Calculated properties

When C18H12N2Se2 [P-1] (at 2 GPa) is calculated with LDA, the density of states within about 0.4 eV of the Fermi level is 0.057 states/eV per atom.
When Pd6AlBi [Amm2] is calculated with r²SCAN+SOC, the density of states within about 0.4 eV of the Fermi level is 0.430 states/eV per atom.
When MnRh2Ge4 [P4/mmm] is calculated with LDA, the density of states within about 0.4 eV of the Fermi level is 0.613 states/eV per atom.
When VCoSi [Pnma] is calculated with vdW-DF-cx, the density of states within about 0.4 eV of the Fermi level is 0.734 states/eV per atom.
We ran MS-PBEl on Zr2PdAuGa2 [P-3m1] (P-3m1 order with 25% unlike pairs) and found that its density of states within about 0.4 eV of the Fermi level is 0.524 states/eV per atom.
When PtNb2S6 [P1] is calculated with BEEF-vdW, the density of states within about 0.4 eV of the Fermi level is 0.390 states/eV per atom.
When CuSc4MnSe8 [R3m] is calculated with PBEsol, the density of states within about 0.4 eV of the Fermi level is 0.178 states/eV per atom, the spin polarisation near the Fermi level is 72.86 % and the largest spin moment on one atom is 3.706 μB.
When SrY2S3 [P-3m1] (P-3m1 order with 33% unlike pairs) is calculated with optB88-vdW, the density of states within about 0.4 eV of the Fermi level is 0.342 states/eV per atom.
We ran MGGAC on HfSnSe2Te2 [P3m1] (on the lattice of HfTiSe2Te2) and found that its density of states within about 0.4 eV of the Fermi level is 0.208 states/eV per atom.
We ran optB88-vdW on TaMo3Ru10Co2 [I4/mmm] and found that its density of states within about 0.4 eV of the Fermi level is 1.012 states/eV per atom.
We ran PBEsol on Sn3MoSe2Te6 [P3m1] and found that its density of states within about 0.4 eV of the Fermi level is 0.522 states/eV per atom.
We ran r²SCAN-L on MoAl5 [P321] and found that its density of states within about 0.4 eV of the Fermi level is 0.231 states/eV per atom.
We ran HSE06 on Hf3Zr6Ti3Fe2Se4 [P31m] (at 6 GPa) and found that its density of states within about 0.4 eV of the Fermi level is 0.464 states/eV per atom.
We ran BEEF-vdW on IrPt4Ni3Si4 [Pm] and found that its density of states within about 0.4 eV of the Fermi level is 0.252 states/eV per atom.
We ran PBEsol on Ca3SnNb2O9 [P-3m1] and found that its density of states within about 0.4 eV of the Fermi level is 0.261 states/eV per atom.
When BaCa3Rh6Cu2 [R3m] (-2.4% uniaxial strain along [0001]) is calculated with PBEsol, the density of states within about 0.4 eV of the Fermi level is 0.915 states/eV per atom, the energy relative to the unstrained cell is 4.418 meV/atom and the uniaxial stress, positive in tension is -3.480 GPa.
We ran rVV10 on Pt4ZrSTe9 [Cm] (on the lattice of Hf4ZrSTe9) and found that its density of states within about 0.4 eV of the Fermi level is 0.308 states/eV per atom.
When FeCdGa5 [Ama2] is calculated with PBEsol, the density of states within about 0.4 eV of the Fermi level is 0.410 states/eV per atom.
When Ti6NbAl5 [P2/m] (at 4 GPa) is calculated with LAK, the density of states within about 0.4 eV of the Fermi level is 0.717 states/eV per atom.
When Pt7Co [I4/mmm] (on the lattice of Rh7Co) is calculated with HSE06, the density of states within about 0.4 eV of the Fermi level is 0.726 states/eV per atom and the largest spin moment on one atom is 2.494 μB.
We ran LDA on C8H6N2O2Te4 [P-1] (-3% biaxial strain in the (010) plane) and found that its density of states within about 0.4 eV of the Fermi level is 0.095 states/eV per atom.
We ran r²SCAN on Cr5B3 [I4/mcm] (+2.25% shear strain between [001] and [100]) and found that its density of states within about 0.4 eV of the Fermi level is 0.748 states/eV per atom, its energy relative to the unstrained cell is 3.268 meV/atom and its shear stress is 5.123 GPa.
We ran LDA on SnPt3Te8 [P-3m1] (-1% biaxial strain in the (0001) plane) and found that its density of states within about 0.4 eV of the Fermi level is 0.418 states/eV per atom.
When Fe2S3N [C2/m] (C2/m order with 50% unlike pairs) is calculated with HSE12s, the density of states within about 0.4 eV of the Fermi level is 0.062 states/eV per atom.
We ran r²SCAN on WMo2TaO8 [P2/m] (+1.12% shear strain between [100] and [001]) and found that its density of states within about 0.4 eV of the Fermi level is 0.423 states/eV per atom, its energy relative to the unstrained cell is 1.370 meV/atom and its shear stress is 3.508 GPa.
We ran vdW-DF2 on SrMoO3 [I4/mcm] and found that its density of states within about 0.4 eV of the Fermi level is 0.471 states/eV per atom.
When SiCP2 [P2/m] is calculated with r²SCAN, the density of states within about 0.4 eV of the Fermi level is 0.184 states/eV per atom.
When SbAs [Imm2] is calculated with TM (remark: doubtful), the density of states within about 0.4 eV of the Fermi level is 0.140 states/eV per atom.
We ran LDA on Ti6MnCo [Pmmm] and found that its density of states within about 0.4 eV of the Fermi level is 1.309 states/eV per atom.
When In4SeS [R-3m] (at 2 GPa) is calculated with OFR2, the density of states within about 0.4 eV of the Fermi level is 0.341 states/eV per atom.
When V2Pt2Se7Te [P3m1] (spins alternating (10-10) planes) is calculated with HSE06+D3(BJ), the density of states within about 0.4 eV of the Fermi level is 0.267 states/eV per atom and the largest spin moment on one atom is 1.680 μB.
When Ag2SnBiTe4 [Imma] (Imma order with 46% unlike pairs) is calculated with PBEsol, the density of states within about 0.4 eV of the Fermi level is 0.326 states/eV per atom and the energy relative to the P2/m order is 2.009 meV/atom.